compound  symmetry  case  observed  functional  remark  result
2H-molybdenum ditelluride  P6<sub>3</sub>/mmc, #194  Se-for-Te substitution, dopant: Se, 25%  undoped MoTe2 (2H, P63/mmc): band gap = 1.0 eV (bulk, indirect)  r2SCAN+rVV10  -  computed largest energy gap near the Fermi level 0.671 eV; computed E<sub>gap</sub> (HOMO-LUMO) 0.671 eV
SnTeS<sub>4</sub>  Pmn2<sub>1</sub>, #31  Ga-for-Te substitution, site fraction 1/4  -  DFT (LDA)  doubtful  computed largest energy gap near the Fermi level 0.284 eV
Pb<sub>3</sub>Sn<sub>3</sub>SSe<sub>5</sub>  P3m1, #156  -  -  LC-ωPBE+SOC  -  computed largest energy gap near the Fermi level 3.641 eV; computed E<sub>gap</sub> (HOMO-LUMO) 3.641 eV
Ruddlesden–Popper NaLaTiO<sub>4</sub>  -  S-for-O substitution (5-fold site), dopant: S, 3.12%  -  hybrid DFT (HSE06)  -  computed largest energy gap near the Fermi level 3.801 eV; computed E<sub>gap</sub> (HOMO-LUMO) 3.801 eV